When I in place of one Ti atom 4.2 Å below the Si-terminated C49-TiSi2(021) surface (axes a < c < b) is calculated with rev-vdW-DF2 (remark: this method missed its lab check on pure metals; the real surface would probably be partly covered by its own adatoms), the E_f(I_Ti) vs. HI(g) − 0.5 H₂(g) and solid Ti is 7.14 eV.
When the polar Pca2₁ phase of ZrO₂ with 3.12 cat.% Be and compensating vacancies on 1.56% of O sites (stress-free, one Zr₃₁BeO₆₃ SQS, monodomain, 1 = long axis, 3 = polarization direction with fluorite as the nonpolar reference) is calculated with DFT-LDA (remark: not checked against measurements), the elastic stiffness coefficient c11 (Voigt notation) is 368 GPa, the elastic stiffness coefficient c22 (Voigt notation) is 364 GPa, the elastic stiffness coefficient c33 (Voigt notation) is 337 GPa, the elastic stiffness coefficient c23 (Voigt notation) is 112 GPa, the elastic stiffness coefficient c13 (Voigt notation) is 133 GPa and the elastic stiffness coefficient c12 (Voigt notation) is 160 GPa.
When the reaction MoF6 → MoF5* + F* at a full inhibitor layer of (dimethylamino)trimethylsilane (bound by SiMe3(NMe2) + H* → SiC3H9* + C2H7N; 2.8 per nm²), less one molecule per cell, on amorphous SiO2 with 4.1 OH per nm² (1.45 nm² cell) is calculated with HSE06-D3(BJ)//r2SCAN+rVV10 (remark: not checked against measurements; an unconfirmed saddle; one patch of a glass that a learned potential made; the slab has a lower form), the transition-state level, with the zero of energy at the separated reactants is 0.30 eV and the reaction barrier from the adsorbed state is 0.75 eV.
We ran DFT-LDA on polar orthorhombic (Pca21) Hf0.5Zr0.5O2 with Mg on 6.25% of the cation sites and compensating vacancies on 3.12% of the O sites (stress-free, one quasi-random Hf15Zr15Mg2O62 cell, uniform polarization reversal through the tetragonal structure) (remark: the same calculation in r2SCAN+rVV10 missed its lab check; the tetragonal structure is distorted; real films switch at far lower fields) and found that its intrinsic coercive field from max. dE/dP along the path, forward switching is 9.1 MV/cm and its intrinsic coercive field from the maximum slope of the switching path, backward is 7.9 MV/cm.
When gaseous Ru(CO)2(N2)⁺ (doublet, cation of: dicarbonyl(dinitrogen)ruthenium) is calculated with ωB97X-D3(BJ), the zero-point vibrational energy is 0.679 eV, the lowest harmonic vibrational wavenumber is 79 cm^-1 and the harmonic wavenumber of the highest-frequency mode is 2492 cm^-1.
When CHCHCHCHC* dissociation to CCHCHCHC* + H* at the (211) surface of iridium is calculated with rev-vdW-DF2 (remark: not checked against measurements), the energy change of the surface reaction, each species adsorbed on its own is -0.28 eV.
We ran r2SCAN+rVV10 on vacancy–substitutional complex V_S–Co_Mo in a freestanding 2H-MoS₂ sheet (remark: such values missed their lab check) and found that its (+/0) thermodynamic transition level above the valence band edge is 0.25 eV, its (+/0) thermodynamic transition level below the conduction band edge is 1.51 eV, its defect level ε(+1/0) with respect to the vacuum level is -5.91 eV, its (0/−) thermodynamic transition level above the valence band edge is 1.27 eV, its (0/−) thermodynamic transition level below the conduction band edge is 0.50 eV and its defect level ε(0/-1) with respect to the vacuum level is -4.89 eV.
We ran r2SCAN molecular dynamics on one impact of a neutral 50 eV Ar atom on initially bare Cu(111), after adding 9.1 Cl per nm² (incident along the normal, aimed at a point 0.1 Å from the middle of the widest gap between the top atoms, on a line that passes 0.09 Å from Cu 0.5 Å below the top and 1.39 Å from Cu 2.5 Å below the top, slab at 0 K, depths below the host's highest atom, negative above it) (remark: the pseudopotentials make the closest collision's repulsion too high; one trajectory, not a mean) and found that its depth coordinate of the projectile at time 0.8 fs is -3.49 Å, its depth coordinate of the projectile at time 5 fs is -2.84 Å, its depth coordinate of the projectile at time 9.2 fs is -2.19 Å, its depth coordinate of the projectile at time 13.4 fs is -1.54 Å, its depth coordinate of the projectile at time 17.8 fs is -0.90 Å and its depth coordinate of the projectile at time 20.9 fs is -0.60 Å.
When F on C's site in 4H-SiC (P63mc) (on the 2b site with 4 Si neighbours at a mean 1.88 Å) is calculated with r2SCAN with HSE06 band edges (remark: an unsure finite-size correction; a charge may not be stable; the host's gap may be too narrow), the (3+/2+) thermodynamic transition level above the valence band edge is 1.26 eV and the (3+/2+) thermodynamic transition level below the conduction band edge is 1.87 eV.
When an interstitial gold atom in beta-Si₃N₄ (P6₃/m) (total spin moment of 1 μB in the 0 charge state and 0 μB in the -1 charge state) is calculated with HSE06 hybrid DFT (remark: such values missed their lab check), the E_rel (q = 0, from the q = -1 geometry) is 0.84 eV, the Huang–Rhys factor S for relaxation in charge state 0 from the geometry of charge state -1 is 13, the accepting-mode phonon energy ħΩ for charge state 0, along the 0/-1 configuration coordinate is 58 meV, the E_rel (q = -1, from the q = 0 geometry) is 0.86 eV, the Huang–Rhys factor S for relaxation in charge state -1 from the geometry of charge state 0 is 13 and the accepting-mode phonon energy ħΩ for charge state -1, along the 0/-1 configuration coordinate is 59 meV.
When an In atom (bonded to 5 O at 2.03 to 2.19 Å) in amorphous In-Ga oxide (In:Ga = 2:1) (defect-free, quenched sample 2) is calculated with r2SCAN meta-GGA (remark: such values missed their lab check, which had only other elements; a learned potential made the glass), the QCC C_Q for In-115 is 160 MHz and the quadrupolar asymmetry parameter ηQ is 0.39.
When cleavage of iodine from surface-bound SiI₂OCH₃, with SiIOCH₃ and I both staying adsorbed, on TaSi₂(10-12) terminated by silicon is calculated with r2SCAN+rVV10//rev-vdW-DF2 (remark: the same calculation in rev-vdW-DF2 missed its lab check), the Ea from the adsorbed reactant is 0.21 eV.
We ran GGA-PBEsol on the noncentrosymmetric orthorhombic Pca2₁ polymorph of HfO₂ ((101)-oriented film, ε = -2% (biaxial), monodomain, x1 along the long cell axis, x3 along P referenced to fluorite) (remark: not checked against measurements) and found that its elastic stiffness coefficient c11 (Voigt notation) is 432 GPa, its elastic stiffness coefficient c22 (Voigt notation) is 394 GPa, its elastic stiffness coefficient c33 (Voigt notation) is 394 GPa, its elastic stiffness coefficient c23 (Voigt notation) is 139 GPa, its elastic stiffness coefficient c13 (Voigt notation) is 136 GPa and its elastic stiffness coefficient c12 (Voigt notation) is 184 GPa.
When H2 adsorbed on a full inhibitor layer of methanesulfonic acid (bound by MeSO3H + OH* → CH3SO3* + H2O; 3.6 per nm²) on amorphous Al2O3 with 7.2 OH per nm² (1.11 nm² cell) is calculated with r2SCAN+rVV10 (remark: one patch of a glass that a learned potential made; the reference surface relaxed to a lower form; the slab has a lower form), the dipole moment change per cell upon adsorption (positive end outward = positive) is -0.01 e Å, the ZPVE contribution to the adsorption energy is 0.06 eV and the adsorption entropy ΔS_ads at 250 °C and 1 bar, harmonic approximation is -73 J/(mol K).
We ran r2SCAN+rVV10 on R3c-LiTaO₃, 180° wall on (11-20) (Y domain wall, εxx = εyy = -1% with z along the polar axis) (remark: not checked against measurements) and found that its calculated band-gap energy (of a single domain, on the supercell's k-mesh) is 4.4 eV, its calculated band-gap energy (with the walls, on the supercell's k-mesh) is 4.1 eV, its valence band maximum referenced to the monodomain VBM is 0.05 eV and its conduction band offset relative to a single domain is -0.29 eV.
When the Σ3 (111)[1-10] symmetric tilt grain boundary in CsCl-type RuAl is calculated with LAK + Landauer transport (remark: the same calculation in r2SCAN missed its lab check on pure metals' clean boundaries), the AR is 1.53 fΩ m², the average electron reflection coefficient is 67.9 % and the areal Landauer conductance is 0.4441 ×10¹⁵ S/m².
When wurtzite Al0.75Sc0.25N with Be on 18.8% of the cation sites and compensating vacancies on 6.25% of the N sites (stress-free, one quasi-random Al27Sc12Be9N45 cell) is calculated with DFT-LDA, the longitudinal bulk acoustic wave velocity along the c axis, open circuit is 8.28 km/s.
We ran HSE06-D3//r2SCAN+rVV10 on H₂O₂ adsorbed on H-terminated Si(111), with one H on each top Si atom (intact molecule, surface coverage 0.87 nm^-2) (remark: not checked against measurements; at best metastable, as a reacted form is lower in r2SCAN+rVV10) and found that its binding energy to the surface (negative if bound) is -0.17 eV.
We ran r2SCAN+rVV10 on zincblende GaN with 12.5% Si and 4.17% charge-compensating vacancies on the cation sublattice (fully relaxed, single Ga₄₀Si₆N₄₈ SQS) and found that its Bader charge of Ga (average) is 1.66 e, its Bader charge of Si (average) is 3.15 e and its Bader charge of N (average) is -1.78 e.
When a chlorine atom occupying a nitrogen lattice site in sinoite (Si₂ON₂) is calculated with DD-RSH-CAM (remark: a charge may not be stable), the ZPL energy for hole capture by the -1 charge state is 5.38 eV, the Franck–Condon relaxation energy on hole trapping by the -1 charge state is 1.68 eV, the Eem (radiative h⁺ capture, initial charge -1) is 3.70 eV and the photoluminescence linewidth at 300 K for recombination of a valence-band hole with the defect in charge state -1 is 0.85 eV.
We ran r2SCAN meta-GGA on an In atom (neighbours O at 2.12, 2.15, 2.17, 2.25 and 2.43 Å; H at 1.91 Å; nearest metal Zn at 3.01 Å; 1.91 Å from the defect) at an O vacancy holding two H (charge 0; as two H on metals; the missing O was bonded to 2 In and 1 Ga; nearest metals Ga at 1.7 Å, In at 2.0 Å, In at 2.4 Å, Ga at 3.3 Å and Zn at 3.8 Å) in a-InGaZnO₄ at a low density of 4.75 g/cm³ (remark: such values missed their lab check, which had only other elements; a learned potential made the glass) and found that its QCC C_Q for In-115 is -198 MHz and its quadrupolar asymmetry parameter ηQ is 0.58.
When the aqueous cleavage of the Si-N bond of Si(NH2)3-NH2 (a cluster model of silicon nitride) by water (helped by NH3) (3 further explicit waters, etchant at 1 mol/L, an alternative to the lowest path found, associative path) is calculated with ωB97M-V/SMD//B3LYP-D4 (remark: this method missed its lab check; ωB97M-V's Si-N barriers are far below those from measured etch rates), the ΔG‡ at 25 °C (maximum rise in G from the reactants or any prior minimum) is 70.6 kJ/mol.
When a carbon atom occupying an oxygen lattice site neighboring a silicon atom occupying a zirconium lattice site in monoclinic ZrO₂ (P2₁/c) (charge +4, at a 3-fold site of O, C1 symmetry, local vibrational mode: the highest of 3, mainly a stretch of O-C) is calculated with r2SCAN meta-GGA (remark: its lab check passed, but had no case like this), the change in harmonic wavenumber when the defect's carbon-12 atom is replaced by carbon-13 is -37.0 cm^-1 and the change in harmonic vibrational frequency on ¹⁸O labelling of one ¹⁶O lying 1.26 Å from the C of the defect is -30.4 cm^-1.
When cyclo[C(CH₂CH₃)CH₂CHCHCHCH]* on Ru(10-15) is calculated with rev-vdW-DF2, the Bader net charge Q_ads is -0.28 e, the Δφ on adsorption at 1.35 nm² per adsorbate is -0.74 eV and the highest adsorbate normal-mode frequency (harmonic approximation) is 3075 cm^-1.
When the initial uptake of bis(cyclopentadienyl)ruthenium after the inhibitor pyridine (100 Pa; a layer with a one-molecule gap in each cell wherever it stays) on bare TiN(100) versus amorphous SiO2 with 4.1 OH per nm² (precursor at 10 Pa) is calculated with transition-state theory on rev-vdW-DF2//r2SCAN+rVV10 (no better than guessing on published processes) (remark: this method missed its lab check on sticking probabilities; first steps on ideal surfaces, not a film's selectivity; one patch of a glass that a learned potential made; the limits are for a further step that takes 1 s or no time; the slab has a lower form; this approach missed its lab check on selectivity; uptake on TiN(100) is rough), the lower bound on log₁₀(r_TiN(100)/r_SiO₂) at 150 °C is -16.6, the lower bound on log₁₀(r_TiN(100)/r_SiO₂) at 250 °C is -16.6, the lower bound on log₁₀(r_TiN(100)/r_SiO₂) at 350 °C is -15.1, the log10 of the TiN(100)/SiO₂ uptake rate ratio, upper limit, at 150 °C is -5.8, the log10 of the TiN(100)/SiO₂ uptake rate ratio, upper limit, at 250 °C is -5.5 and the log10 of the TiN(100)/SiO₂ uptake rate ratio, upper limit, at 350 °C is -5.2.
When a free pair of neutral chlorine and technetium atoms (lowest-lying state found, central collision (b = 0), energy in the centre-of-mass frame) is calculated with scalar-relativistic CCSD(T) (remark: not checked against measurements), the classical turning point at 1000 eV is 0.551 Å and the classical turning point at 3000 eV is 0.377 Å.
When the 11 non-hydroxyl O atoms (those within 4 Å of the defect) at interstitial H (charge +1; as a hydroxyl; nearest metals Ga at 2.5 Å, Ga at 2.6 Å, In at 2.9 Å, In at 3.3 Å and Zn at 3.5 Å) in amorphous multicomponent oxide with In, Ga and Zn cations in a mole ratio of 1:3:2 is calculated with r2SCAN meta-GGA (remark: not checked against measurements; a learned potential made the glass; without the cell's charged background, about 0.2 eV higher per unit of positive charge), the mean initial-state chemical shift in O 1s binding energy with respect to the same sites in the defect-free host is 0.11 eV.
When monoclinic Pt₅Bi₈I₃ (C2/m) (relaxed using the r2SCAN functional, b the shortest axis and a the longest) is calculated with PBEsol + Boltzmann transport with a constant mean free path (remark: the same calculation in r2SCAN missed its lab check; without dispersion, so weakly bound layers or chains may lie too far apart; so anisotropic that a polycrystal's value can lie far from the mean), the directional mean of the ordinary Hall coefficient for ωcτ ≪ 1 at 295 K (RH < 0 for electrons) is 18.9 ×10⁻¹⁰ m³/C.
We ran ωB97M-V/SMD//B3LYP-D4 on the TiO₂ model cluster TiF₃-OTi(OH)₃ at the first transition state of its titanium–oxygen bond cleavage by HCl in aqueous medium (3 further explicit waters, etchant at 1 mol/L, its parts already together, a path on which the metal first binds the new group; at this point: Ti-Cl forms) and found that its WBI of the Ti–O bond to the leaving group is 1.18, its partial charge on the central Ti from IAO population analysis is 1.65 e, its IAO charge on the leaving O is -0.71 e and its bond order (Wiberg) of the nascent Ti–Cl bond is 0.08.
When adsorbed MoNBr₂ on β-phase Mo₂N(001) with a mixed Mo–N termination is calculated with RPBE//rev-vdW-DF2 (remark: the same calculation in rev-vdW-DF2 missed its lab check; some starts fell apart, so it may be short-lived), the reaction energy to form it from solid molybdenum and gaseous HBr, NH₃ and H₂ is -2.00 eV.
We ran RPBE on r2SCAN+rVV10 geometries on one Ru atom on free-standing monolayer h-BN with a six-atom hole (one ring) (remark: the same calculation in r2SCAN+rVV10 missed its lab check) and found that its maximum binding energy over all sites, relative to the free atom (positive = bound) is 5.79 eV and its lowest-energy-site energy with respect to an adatom on the pristine monolayer is -5.45 eV.
When the aqueous equilibrium [TiO(H2O)5]²⁺ + C5H8O2 ⇌ [Ti(C5H7O2)(OH)(H2O)3]²⁺ + 2 H2O (ligand, in any protonation state: acetylacetonate) is calculated with DLPNO-CCSD(T)/CBS//B3LYP-D4 plus ωB97M-V/SMD solvation with no outer waters (remark: not checked against measurements, and ωB97M-V/SMD's mean absolute error on binding constants is 8.1 log units), the decimal logarithm of the equilibrium constant K at 25 °C is -5.8.